According to vdW-DF2, Cl4 F1 Li5 (R-3m) has a conduction-band effective mass of 0.92 m_e.
According to SevenNet-0 (machine-learned potential), SrPdNi (Imma) has a G_VRH of 22.36 GPa, a Hill-averaged Young's modulus of 60.45 GPa, a VRH Poisson's ratio of 0.352, a polycrystalline longitudinal sound velocity of 3.645 km s⁻¹, an isotropic aggregate V_S of 1.744 km s⁻¹ and an elastic Debye temperature θ_D of 218.7 K.